Computed values

We ran r²SCAN+rVV10 on a (112)-oriented surface of tetragonal Al2Pt7Y in I4/mmm and found that its surface energy γ is 2.17 J/m2.
We ran r²SCAN on a (10-14)-oriented surface of rhombohedral Ba2O6PrSb in R-3 and found that its surface energy γ is 1.10 J/m2.
We ran r²SCAN on a (21-31)-oriented surface of rhombohedral AlNi4Si3 in R3 (non-spin-polarized) and found that its surface energy γ is 1.39 J/m2.
When a (131)-oriented surface of monoclinic SbSc6Se4 in C2/m is calculated with r²SCAN, the surface energy γ is 0.57 J/m2.
When a (111)-oriented surface of cubic Cu5Ti in F-43m is calculated with r²SCAN, the surface energy γ is 1.73 J/m2.
We ran r²SCAN+rVV10 on a (01-12)-oriented surface of trigonal SnTe2 in P-3m1 and found that its surface energy γ is 0.31 J/m2.
We ran r²SCAN+rVV10 on the (010) surface of Li5PSe4Cl2 in Amm2 and found that its surface energy γ is 0.34 J/m2.
We ran r²SCAN on the (011) surface of La2OS2 in P21/c and found that its surface energy γ is 0.71 J/m2.
We ran r²SCAN on a (121)-oriented surface of orthorhombic F5Sr2 in Ibam and found that its surface energy γ is 0.52 J/m2.
When a (021)-oriented surface of monoclinic BaCrO6Te in C2 is calculated with r²SCAN (remark: may be polar), the surface energy γ is 0.63 J/m2.
When a (021)-oriented surface of monoclinic Be2CaTe3 in Cc is calculated with r²SCAN, the surface energy γ is 0.35 J/m2.
We ran r²SCAN on a (11-20)-oriented surface of rhombohedral In2Se6Zn3 in R3 and found that its surface energy γ is 0.44 J/m2.
When a (10-10)-oriented surface of hexagonal P4PrRh6 in P-6 is calculated with r²SCAN, the surface energy γ is 1.42 J/m2.
We ran r²SCAN on the (110) surface of Ti3Cu3O in Fd-3m and found that its surface energy γ is 1.96 J/m2.
When a (01-12)-oriented surface of rhombohedral AlF3 is calculated with r²SCAN (remark: may be polar), the surface energy γ is 2.73 J/m2.
We ran r²SCAN on the (100) surface of Si7C in P-43m and found that its surface energy γ is 1.34 J/m2.